Calculated properties

DFT-LDA predicts that a (100) slab of MnTlLi₂Br₆ in P-1 (film 20.8 angstroms in thickness) has a largest spin moment on one atom of 3.719 μB.